Simulation summary

DFT-HSE06 run on Ba2SH2 (space group P-3m1) finished: calculated min. direct gap = 3.492 eV
optPBE-vdW run on (100)-oriented BaCuAs surface (space group I4₁md, No. 109), 4.4 Å film finished: ionization energy = 2.3 eV
DFT-r2SCAN run on InGa₅Sb₆ (space group R3, No. 146), neutral Ga vacancy (site 2 of 3), 24-atom cell finished: mean outward displacement of first-shell atoms from the defect site = -0.312 Å, max. displacement of host atoms = 0.353 Å
r2SCAN+D3(BJ)-ATM run on Mo₆PtGa (space group Pm-3, No. 200), neutral Mo vacancy, 32-atom cell, from the pure elements finished: E_form = 3.0 eV
DFT-HSE06 run on Ni₅Sn (space group R32, No. 155), Co atom occupying a Ni lattice site (next to 9 Ni and 3 Sn), 1 in 20 (remark: doubtful: the cells may be in different spin or electronic states, so their differences needn't come from the stated change) finished: density of electronic states g(E) within roughly 0.4 eV on either side of the Fermi level = 0.278 states/eV per atom, near-E_F spin polarization = -24.69 %, M_tot per cell = 14.41 Bohr magnetons, max. atomic spin moment m_s = 1.731 Bohr magnetons
HISS run on (100)-oriented Ba₂Y₂Ge₂O surface (space group I4/mmm, No. 139), 7.0 Å film (remark: doubtful: it includes the strain energy of another functional's geometry) finished: surface formation energy = 1.1 J m⁻²
HSE03 run on CeO (space group Fm-3m), (001) surface, 12.3 Å film finished: calculated VBM–CBM gap = 0.0 eV
DFT-r2SCAN run on Ga₆PAs₂Sb₃ (space group P3m1, No. 156), neutral Sb antisite on the As site (site 1 of 2), 36-atom cell finished: mean outward displacement of first-shell atoms from the defect site = 0.134 Å, max. displacement of host atoms = 0.153 Å
DFT-r2SCAN run on Y₃Pd₄Ga₄ (space group C2/m, No. 12), Pb atom occupying a Ga lattice site, 1 in 12 finished: substitutional energy = 1.0 eV
DFT-PBEsol run on ScAuAg, (100)-oriented film, about 9 Å thick, with Zn for the outermost Ag finished: density of electronic states g(E) within roughly 0.2 eV on either side of the Fermi level = 0.415 states/eV per atom
SOGGA run on CoSe (space group R3m), P substituting for Se, 1 in 15 (remark: doubtful: it includes the strain energy of another functional's geometry) finished: substitutional energy = -0.2 eV
DFT-r2SCAN run on D022 NbAl₃ finished: unit-cell parameter a = 3.834 Å, length of lattice vector c = 8.579 Å [expt.: a = 3.842, c = 8.604 Å (D0_22, polycrystal, about 0.6 at.% Ni dissolved, X-ray diffraction)]
DFT-PBEsol run on Ca₃Ag₃As₂P (space group P-62m, No. 189) finished: shear modulus (VRH average) = 43.82 GPa, isotropic Young's modulus in the Voigt–Reuss–Hill (VRH) scheme = 109.3 GPa, elastic tensor component C11 = 128.3 GPa, elastic tensor component C12 = 43.55 GPa, elastic tensor component C13 = 44.60 GPa, elastic tensor component C33 = 128.0 GPa
HISS+SOC run on InGaSeTe (space group P63mc), sheet, 2 layers finished: calculated VBM–CBM gap = 2.0 eV
DFT-PBEsol run on BaSiSe₃ (space group C2/m, No. 12), Al atom occupying a Si lattice site, 1 in 8 finished: substitutional energy = 0.1 eV
DFT-PBEsol run on (110)-oriented La₅AgIn₄ surface (space group P4/mmm, No. 123), 5.2 Å film finished: work function Φ = 2.8 eV